Crystal & System & Theory & Remark & Result \\
\hline
InGaZnO4 (amorphous, low density, 4.75 g/cm³) & O atom (bonded to 2 In and 1 Zn at 1.93 to 2.27 Å), quenched structure 1, no defects & r²SCAN with semicore states & such values missed their lab check; a learned potential made the glass & ¹⁷O quadrupolar coupling constant C_Q -5.01 MHz \\
amorphous In-Ga-Zn-O (In:Ga:Zn = 1:3:2) & O atom (bonded to 2 Ga and 1 Zn; 3.54 Å from the defect) at an O vacancy (charge 0; the missing O was bonded to 2 Ga and 1 Zn; nearest metals Ga at 1.5 Å, Ga at 1.8 Å, Zn at 2.7 Å, Ga at 3.4 Å and Zn at 3.5 Å) & r2SCAN & such values missed their lab check; a learned potential made the glass & ¹⁷O quadrupolar coupling constant C_Q 4.50 MHz; asymmetry parameter η of the electric field gradient tensor 0.44 \\